DFT results

MgLaNiAl(110) (space group Cmc2$_{1}$, No. 36), slab thickness = 4.0 Å | PBEsol+DMFT | calculated band gap: 0.00 eV